Simulation summary

HSE06 with independent particles predicts that perovskite SrHfS3 (Pnma) (wavelength: 248) has an absorption coefficient at 248 nm on HSE06's bands of 85.52 per μm and an electronic permittivity by independent particles on HSE06's bands of 6.68.